Simulation summary

1. TbHoZn2As2O2 [P4mm]: HSE06 hybrid DFT (remark: 4f levels left out) computed band gap 1.75 eV
2. Fe7Si4O16 [P21/c]: HSE06 hybrid DFT computed band gap 1.75 eV
3. VPd6Cd intermetallic [#123]: r2SCAN meta-GGA computed band gap 0.00 eV
4. Cs3AtCl2 [#164]: HSE06 hybrid DFT computed band gap 4.31 eV
5. Ba2GeSbAs [#11]: r2SCAN+rVV10 computed band gap 0.00 eV
6. potassium rhodium uranium selenide (KRhUSe3) [#63]: HSE06 hybrid DFT computed band gap 0.00 eV
7. Sb2AsP [R3m]: HSE06 hybrid DFT computed band gap 0.00 eV
8. nickel telluride (NiTe) [#160]: HSE06 hybrid DFT computed band gap 0.00 eV
9. radium plutonium nitride (Ra2PuN3) [#63]: HSE06 hybrid DFT computed band gap 0.89 eV
10. SrAgIn5 intermetallic [#123]: r2SCAN meta-GGA computed band gap 0.00 eV
11. LaP5O14 [#53]: r2SCAN meta-GGA computed band gap 6.02 eV
12. Ac6SbO12 [#148]: r2SCAN meta-GGA computed band gap 0.00 eV
13. hafnium iron nitride (Hf6Fe2N) [#14]: r2SCAN meta-GGA computed band gap 0.00 eV
14. yttrium gold zinc silicide (Y2Au4ZnSi3) [#115]: HSE06 hybrid DFT computed band gap 0.00 eV
15. Y3ZnC [Pnma]: r2SCAN meta-GGA computed band gap 0.00 eV
16. HoP5O14 [C2/c]: r2SCAN meta-GGA (remark: 4f levels left out) computed band gap 6.28 eV